First-principles data

[GGA-PBEsol] tetragonal As1 Cu2 in P4/nmm, P-on-As substitution (P_{As}), 25% P-doped: lattice parameter a = 3.719 Å, lattice constant c = 5.825 Å, average bond length at the dopant site (9 nearest neighbors) = 2.512 Å, change in cell volume per atom = -2.190 %
[HSE06@PBE] β-Ge3N4 in P63/m, (0001) surface, 7.8 Å film: theoretical lowest direct band-gap energy E_dir = 1.768 eV
[SevenNet-0 (machine-learned potential)] trigonal Al1 In1 N3 Sc1 in P3m1, (11-20) face, 4.7-Å-thick slab: surface formation energy = 1.84 J/m²
[GGA-PBEsol] L10 MnGa in P4/mmm, (110) surface, 7.6 Å film: average distance from each atom to its closest neighbor = 2.581 Å, film thickness (nucleus to nucleus) = 5.980 Å, minimum atomic pair distance r_min = 2.548 Å